Simulation summary

Crystal, Space group, Case, Method, Remark, Result
Y2Ba2O5, C2/m, "(010) surface, d_slab = 8.5 Å", r2SCAN+SOC, -, conduction band minimum below the vacuum level 0.70 eV
Sc4SiTe3, I4/mmm, -, BEEF-vdW, -, electronic DOS in a window of about ±0.4 eV centered on the Fermi energy 0.490 states/eV per atom
In4NPAs2, P-42m, "neutral As vacancy, 32-atom cell, from the pure elements", PET-OMat-S (machine-learned potential), -, formation energy 1.24 eV
ordered Cd0.8Zn0.2S0.6Se0.4, Cm, "neutral V(Cd) (site 2 of 4), 30-atom supercell, elemental reference states", DFT (PBEsol), -, formation energy 3.36 eV
Ru3WGe4, R3, "neutral Ru(W), simulation box of 32 atoms", HISS, -, electronic DOS in a window of about ±0.4 eV centered on the Fermi energy 0.333 states/eV per atom
Cr2MgTe4, I41/amd, "Ti(Cr), 1/8 substitution", PBEsol+DMFT, -, largest lasting magnetic moment of any d shell in the paramagnetic regime 3.378 μB; largest instantaneous d-shell magnetic moment 3.574 μB
Mg3Sc2Ru, P4/mmm, "Cd substituting for Mg (next to 12 Mg), 1 in 27", HSE12s, -, electronic DOS in a window of about ±0.4 eV centered on the Fermi energy 0.352 states/eV per atom
Ga4Au7Y3, P-1, "neutral V(Y) (site 2 of 2), simulation box of 28 atoms", DFT (PBEsol), -, electronic DOS in a window of about ±0.4 eV centered on the Fermi energy 0.468 states/eV per atom
ordered In0.75Al0.25P0.25Sb0.75, R3m, -, r2SCAN+rVV10, -, electronic DOS in a window of about ±0.4 eV centered on the Fermi energy 0.052 states/eV per atom
TiCaSb2, R-3m, -, DFT (r2SCAN), -, electronic DOS in a window of about ±0.4 eV centered on the Fermi energy 0.411 states/eV per atom
Pd12W, Im-3, -, DFT (r2SCAN), -, electronic DOS in a window of about ±0.4 eV centered on the Fermi energy 1.093 states/eV per atom
silicon dioxide (SiO2), Ibam, "Ir(Si) (site 1 of 2), Ir doping level: 16.7%", BEEF-vdW, -, total spin moment per cell 1 μB; maximum local spin moment 0.615 μB
Sn4Ag9Au3, P3m1, -, DFT (r2SCAN), -, ΔEf 0.12 eV atom⁻¹
Sc4AsTe3, I4/mmm, "(100) surface, d_slab = 8.5 Å", hybrid DFT (HSE06), doubtful, electronic DOS in a window of about ±0.2 eV centered on the Fermi energy 0.484 states/eV per atom
Mo2NbTi, P4/mmm, -, DFT-LDA, -, electronic DOS in a window of about ±0.4 eV centered on the Fermi energy 1.172 states/eV per atom
Mo2WO8, -, "neutral V(O) (2-fold site) in a sheet, simulation box of 33 atoms", DFT (r2SCAN), doubtful, work function Φ 6.01 eV
SnRuCe, C2/m, "(001) surface, d_slab = 4.8 Å", hybrid DFT (HSE06), doubtful: it includes the strain energy of another functional's geometry, surface energy per unit area 1.10 J m-2
ordered Na0.5Li0.5Ag2Cl3, Cmmm, -, LDA (VWN), -, average electron effective mass 0.29 m0
Ga3NPAs, Imm2, -, HSEsol, -, calculated band-gap energy 0.50 eV
SrH2S2, P-3m1, "neutral Sr vacancy, 45-atom cell, from the pure elements", SCAN+rVV10, doubtful: it includes the strain energy of another functional's geometry, formation energy 8.50 eV
LiCuAg2Cl4, I-42m, -, rSCAN, -, strong-absorption edge at α = 10 × 10⁴ cm⁻¹ 4.656 eV; power reflection coefficient at 589 nm 9.988 %; index of refraction n for 589 nm light 1.919; extinction coefficient k at 589 nm 0.086; index of refraction n for 193 nm light 2.168; extinction coefficient k at 193 nm 0.492
1T-silicon ditelluride, -, -, r2SCAN+D3(BJ), -, lattice parameter along the a axis 3.778 Å; c lattice constant 6.751 Å
ordered Zr2Ge0.5Si0.5, P4/mcc, "neutral Ge(Si), 24-atom supercell, elemental reference states", PET-OMat-S (machine-learned potential), -, formation energy 0.18 eV
lanthanum orthoferrite (LaFeO3), R-3c, "(11-20) surface, d_slab = 10.9 Å", DFT (r2SCAN), doubtful, work function Φ 4.17 eV
AgAuK2O4, Amm2, "(010) surface, d_slab = 6.4 Å", DFT (PBEsol), -, IP 4.01 eV
AuRhMg2, Fm-3m, "neutral Rh(Mg), 32-atom supercell, elemental reference states", r2SCAN+SOC, doubtful: it includes the strain energy of another functional's geometry, formation energy 1.77 eV
Cd2Zn3S5, C2, "(100) surface, 4.4 Å film", DFT (PBEsol), -, IP 6.24 eV
Ca2AuCu, P4/mmm, "neutral Au vacancy, 32-atom cell, from the pure elements", BEEF-vdW, doubtful: it includes the strain energy of another functional's geometry, formation energy 1.67 eV
TaHf2C2N, P3m1, -, DFT (r2SCAN), -, electronic DOS in a window of about ±0.4 eV centered on the Fermi energy 0.259 states/eV per atom
IrFe3Si4, R3, "Ge(Si) (next to 6 Fe, 1 Ir and 6 Si), 1/16 substitution", DFT (r2SCAN), "doubtful: the cells may differ in a second way, such as a distortion that only some of them made, so their differences needn't come from the stated change", substitution energy E_sub 0.84 eV
AlAgMg2S4, I-42m, "Cu(Mg), 1/10 substitution", hybrid DFT (HSE06), -, calculated largest gap near EF 2.330 eV; calculated E_LUMO − E_HOMO 1.135 eV; total spin moment per cell 1 μB; maximum local spin moment 0.540 μB
Fe8N, I4/mmm, "(101) surface, 16.5 Å film", MEAM (force field), -, surface energy per unit area 2.00 J m-2